Computed values

VWNi$_6$ in P4/mmm, (113) facet by r²SCAN → E$_{vac}$ − E$_F$ 4.77 eV
Pr3Rh7Pd2 in R-3m, (0001) surface by r²SCAN → E$_{vac}$ − E$_F$ 2.59 eV
Tl$_2$In in Cmmm, (010) facet by r²SCAN → E$_{vac}$ − E$_F$ 3.59 eV
Sr3CaSi8 in R32, (0001) surface by r²SCAN → E$_{vac}$ − E$_F$ 3.86 eV
Sc$_2$Ni$_2$Zn in P4/mbm, (201) facet, spin-restricted by r²SCAN → E$_{vac}$ − E$_F$ 3.67 eV
Sc2AgTl in Fm-3m, (211) surface by r²SCAN+rVV10 → E$_{vac}$ − E$_F$ 3.73 eV
DyNi₄Si in Cmmm, no. 65, (100) surface plane, no spin by r²SCAN → E$_{vac}$ − E$_F$ 3.96 eV
Pd$_4$Cu$_5$Al in P-1, (122) facet by r²SCAN → E$_{vac}$ − E$_F$ 4.83 eV
Mn$_8$Rh in I4/mmm, (001) facet by r²SCAN → E$_{vac}$ − E$_F$ 4.21 eV
Sm-type elemental terbium, (01-18) facet by r²SCAN+rVV10 → E$_{vac}$ − E$_F$ 2.81 eV [observed: Tb (P63/mmc): work function = 3.1 eV]
MgAl in P4/mmm, (110) facet by r²SCAN → E$_{vac}$ − E$_F$ 3.89 eV
SrMgPt in Pnma, (001) facet by r²SCAN → E$_{vac}$ − E$_F$ 2.48 eV